Simulation summary

Ta(N(CH3)2)(NH3)* dissociation to Ta(NH3)* + N(CH3)2* on ε-TaN(10-11) (N-terminated) | harmonic transition-state theory on RPBE//rev-vdW-DF2 | lg(k_fwd/s⁻¹) at 200 °C: 3.0 | lg(k_fwd/s⁻¹) at 300 °C: 4.7 | lg(k_fwd/s⁻¹) at 400 °C: 5.9 | log10 of the reverse rate coefficient in s⁻¹ per surface site at 300 °C, for unit coverages of the reacting species: 6.1
gallium mononitride (GaN), interstitial fluorine, spin-polarized, total moment 0 μB at charge state +1 and 1 μB at charge state 0 | HSE06 (remark: one charge is never the lowest (negative U)) | generalized coordinate change ΔQ, charge states +1/0: 5.01 amu^½ Å | largest single-atom relaxation between charge states +1 and 0: 0.83 Å
a bilayer of GaSe-type Ga2SSe (Se-Ga-Ga-S from the bottom) on H-MoTe2 sliding from AbA BccB to AbA CaaC stacking, sites lettered from the bottom, anions in capitals, strained to a common lattice | LDA (remark: not checked against measurements) | peak interlayer shear stress (out of AbA BccB stacking): 486 MPa
free pair of neutral lithium and sodium atoms, best candidate found for the electronic ground state | scalar-relativistic r²SCAN | energy of the next electron configuration found above the lowest at 0.05 Å separation: 0.82 eV | energy of the next electron configuration found above the lowest at 0.07 Å separation: 0.34 eV | energy of the next electron configuration found above the lowest at 0.1 Å separation: 0.08 eV | energy of the next electron configuration found above the lowest at 0.125 Å separation: 0.11 eV | energy of the next electron configuration found above the lowest at 0.15 Å separation: 0.02 eV | energy of the next electron configuration found above the lowest at 0.2 Å separation: 0.21 eV